Simulation summary

We ran DFT-r2SCAN on In3BN2P2 [P3m1, #156] (at 6 GPa) and found that its volume change is -5.045 %.

When Nb2TaN3 [Immm, #71] (at 1.5 GPa) is calculated with DFT-r2SCAN, the longest N bond length in the first coordination shell is 2.279 angstrom and the volume change is -0.487 %.